## KRb3F4 [Pm-3m]
r²SCAN + spin-orbit coupling results
valence spin splitting: 0.00 meV
valence spin splitting coefficient α: 0.00 eV Å
conduction spin splitting: 0.00 meV
conduction spin splitting coefficient α: 0.00 eV Å

## PtRb2Cl4F2 [I4/mmm]
r²SCAN+rVV10 results
nearest neighbours (Pt–F): 1.96 Å
nearest neighbours (Pt–Cl): 2.32 Å
nearest neighbours (Rb–Cl): 3.37 Å